First-principles data

Calculations on Au2 Pd1 Pt1 (space group No. 160) with r²SCAN yield a bulk modulus of 189 GPa. With r²SCAN+rVV10, we obtain for As2 Cs1 Se4 (space group No. 2) an energy above hull of 6 meV/atom, a cohesive energy of 3.01 eV/atom and a density of 4.93 g/cm³. Calculations on As2 Au3 Na2 Rb1 (space group No. 166) with r²SCAN+rVV10 yield a distance to the next valence band of 0.00 eV. With r²SCAN, we obtain for Ba1 Pt1 Ti1 (space group No. 129) a reflectance (450 nm) of 38 %, a reflectance (550 nm) of 47 %, a reflectance (633 nm) of 43 % and a reflectance (650 nm) of 44 %.